r2SCAN predicts that Li3BN2 in I41/amd, No. 141 has an electrons per atom (filled shells, B 2p) of 1.5, a band centre from the valence band top (filled shells, B 2p) of -3.29 eV, an electrons per atom (filled shells, N 2p) of 4.5 and a band centre from the valence band top (filled shells, N 2p) of -2.30 eV.
r2SCAN gives PdPrKO3 in C2/m, No. 12 an electrons per atom (filled shells, K 3p) of 6.0, a band centre from the valence band top (filled shells, K 3p) of -13.04 eV, an electrons per atom (filled shells, Pr 5d) of 1.3, a band centre from the valence band top (filled shells, Pr 5d) of -3.15 eV, an electrons per atom (filled shells, Pd 4d) of 8.5 and a band centre from the valence band top (filled shells, Pd 4d) of -2.46 eV.
r2SCAN+rVV10 gives NpRa2S4 in Pbam, No. 55 an electrons per atom (filled shells, Np 6d) of 2.3, an electrons per atom (filled shells, Np 5f) of 3.9, a band centre from the valence band top (filled shells, Np 5f) of -0.80 eV, an electrons per atom (filled shells, S 3p) of 5.0 and a band centre from the valence band top (filled shells, S 3p) of -1.85 eV.
r2SCAN gives Sn4PdIr3Ca2 in P-4m2, No. 115 an electrons per atom (filled shells, Ir 5d) of 8.3, a band centre from the Fermi level (filled shells, Ir 5d) of -2.58 eV, an electrons per atom (filled shells, Pd 4d) of 9.4, a band centre from the Fermi level (filled shells, Pd 4d) of -3.48 eV, an electrons per atom (filled shells, Sn 5s) of 1.4 and a band centre from the Fermi level (filled shells, Sn 5s) of -8.04 eV.
r2SCAN+rVV10 predicts that C6H14N2O2Si in P-1, No. 2 has an electrons per atom (filled shells, C 2p) of 2.9, a band centre from the valence band top (filled shells, C 2p) of -4.27 eV, an electrons per atom (filled shells, O 2p) of 4.6 and a band centre from the valence band top (filled shells, O 2p) of -3.67 eV.
r2SCAN gives CuFeSb4 in P2/m, No. 10 an electrons per atom (filled shells, Fe 3d) of 6.9, a band centre from the Fermi level (filled shells, Fe 3d) of -2.36 eV, an electrons per atom (filled shells, Cu 3d) of 9.7, a band centre from the Fermi level (filled shells, Cu 3d) of -3.76 eV, an electrons per atom (filled shells, Sb 5s) of 1.8 and a band centre from the Fermi level (filled shells, Sb 5s) of -9.35 eV.
r2SCAN gives GaBiO4 in Cmmm, No. 65 an electrons per atom (filled shells, Ga 4p) of 0.7, a band centre from the Fermi level (filled shells, Ga 4p) of -3.63 eV, an electrons per atom (filled shells, O 2p) of 4.9 and a band centre from the Fermi level (filled shells, O 2p) of -2.46 eV.
r2SCAN predicts that Sn2CuPdLa in P21/m, No. 11 has an electrons per atom (filled shells, La 5d) of 2.1, a band centre from the Fermi level (filled shells, La 5d) of -2.20 eV, an electrons per atom (filled shells, La 4f) of 0.2, a band centre from the Fermi level (filled shells, La 4f) of -1.58 eV, an electrons per atom (filled shells, Pd 4d) of 9.3 and a band centre from the Fermi level (filled shells, Pd 4d) of -3.53 eV.